DFT results

DD-PBE0 on HSE06 geometries gives N on the C site adjacent to a vacancy on the C sublattice (NC–VC) in 4H-silicon carbide (4H polytype, charge 0, spin 1/2, on the hexagonal site of C and the quasi-cubic site of C, about Cs symmetry, nucleus: Si with 4 C at 1.87 to 1.90 Å, 3.06 Å from the atom with the most spin, mean of 2 alike) an integrated spin magnetization in the atom's Voronoi volume of 0.012 electrons.
HSE predicts that N on the O site adjacent to Sn on the Ga site (NO–SnGa) in IGZO [P2/m] (Ga and Zn ordered in rows, charge +1, spin 1/2, on the O site with 2 Ga and 2 Zn at a mean 2.03 Å, about C1 symmetry, nucleus: Sn with 4 O at 1.96 to 2.14 Å and 1 N at 2.03 Å, part of the defect, 2.03 Å from the atom with the most spin) has an integrated spin magnetization in the atom's Voronoi volume of -0.007 electrons, a local s-channel spin population (PAW-sphere projection) of -0.008 electrons, a p-orbital spin population in the atom's PAW sphere of -0.010 electrons, a d-projected spin magnetization within the atom's PAW sphere of 0.004 electrons and a f-electron spin density integrated over the atomic PAW sphere of 0.006 electrons.
r2SCAN on HSE06 geometries predicts that substitutional Ag adjacent to the H interstitial (Ag_Si–H_i) in diamond cubic silicon (charge +1, spin 1/2, about C1 symmetry, nucleus: Si with 4 Si at 2.35 to 2.36 Å, 3.75 Å from the atom with the most spin) has an integrated spin magnetization in the atom's Voronoi volume of 0.035 electrons.
DD-PBE0 on HSE06 geometries predicts that Cu on the Si site (CuSi) in alpha-quartz silica [P3_221] (charge -2, spin 1/2, about C2 symmetry, nucleus: Si with 4 O at 1.55 to 1.65 Å, 3.12 Å from the atom with the most spin, mean of 2 alike) has an integrated spin magnetization in the atom's Voronoi volume of 0.002 electrons.
HSE predicts that a Si-on-N antisite defect adjacent to a vacancy on the N sublattice (SiN–VN) in beta-silicon nitride [P6_3/m] (charge -3, spin 1/2, on the N site with 3 Si at a mean 1.74 Å and the N site with 3 Si at a mean 1.74 Å, about C1 symmetry, nucleus: Si with 3 N at 1.85 to 1.90 Å and 1 Si at 2.34 Å, with the most spin) has an integrated spin magnetization in the atom's Voronoi volume of 0.220 electrons, a local s-channel spin population (PAW-sphere projection) of 0.036 electrons, a p-orbital spin population in the atom's PAW sphere of 0.044 electrons and a d-projected spin magnetization within the atom's PAW sphere of 0.016 electrons.
PBEsol on HSE06 geometries gives interstitial C in monoclinic HfO2 [P21/c] (charge +3, spin 1/2, about C1 symmetry, nucleus: Hf with 7 O at 2.01 to 2.33 Å, 4.52 Å from the atom with the most spin) (remark: this charge is never the stable one) an integrated spin magnetization in the atom's Voronoi volume of 0.007 electrons.
PBEsol on HSE06 geometries gives an O-on-N antisite defect adjacent to a vacancy on the Si sublattice (ON–VSi) in sinoite (disilicon dinitride oxide) (charge 0, spin 1/2, about C1 symmetry, nucleus: Si with 1 O at 1.61 Å and 3 N at 1.69 to 1.79 Å, 2.51 Å from the atom with the most spin) an integrated spin magnetization in the atom's Voronoi volume of 0.014 electrons.
HSE predicts that a Si-on-Hf antisite defect (SiHf) in zircon-type hafnium silicate (charge +2, spin 1, about C1 symmetry, nucleus: Si with 5 O at 1.70 to 1.91 Å and 1 Si at 2.52 Å, part of the defect, 2.68 Å from the atom with the most spin) (remark: a lower, rearranged state exists) has an integrated spin magnetization in the atom's Voronoi volume of -0.004 electrons, a p-orbital spin population in the atom's PAW sphere of -0.001 electrons and a d-projected spin magnetization within the atom's PAW sphere of -0.001 electrons.
r2SCAN on HSE06 geometries gives O on As's site next to a vacancy of Ga in zinc-blende GaAs [F-43m] (charge -1, spin 1/2, about Cs symmetry, nucleus: Ga with 4 As at 2.44 to 2.47 Å, 2.44 Å from the atom with the most spin, mean of 2 alike) an integrated spin magnetization in the atom's Voronoi volume of 0.006 electrons.
DD-PBE0 on HSE06 geometries predicts that a vacancy on the Si sublattice adjacent to the H interstitial (V_Si–H_i) in zinc-blende Si0.5Ge0.5 (an ordered alloy, charge 0, spin 1/2, about Cs symmetry, nucleus: Ge with 3 Si at 2.39 to 2.40 Å, with the most spin) has an integrated spin magnetization in the atom's Voronoi volume of 0.364 electrons.